- Ta2NbGe [Cmcm]: DFT (r2SCAN) plasma frequency 3.55 eV, √⟨v_F²⟩ 4.25 ×10⁵ m/s, resistivity–mean free path product (ρλ) 17.5 ×10⁻¹⁶ Ω m², ħω_p,min 3.25 eV, highest plasma frequency ωp in any direction 3.76 eV, resistivity–mean free path product along the best axis 15.0 ×10⁻¹⁶ Ω m²
- Au₂CuF₈ [P2₁/c]: DFT (r2SCAN) electron mass 2° off the a-axis 4.2 m₀, electron m* at 2° relative to the a–b plane normal 38 m₀, me* along b 46 m₀
- C₈H₆O₃W [P2₁/c]: r2SCAN+rVV10 nearest-neighbour H–C distance 1.08 Å, nearest-neighbour C–O distance 1.16 Å, nearest-neighbour W–H distance 1.73 Å
- KPbBrF2 [Cmcm]: DFT (r2SCAN) Vzz at the K nucleus 1.00 ×10²¹ V/m², asymmetry parameter of the electric field gradient at K 0.33, modulus of the potassium nuclear quadrupole coupling e²Qq/h 1.46 MHz, highest ν_NQR(K) 0.740 MHz, Vzz at the Pb nucleus -9.27 ×10²¹ V/m², asymmetry parameter of the electric field gradient at Pb 0.74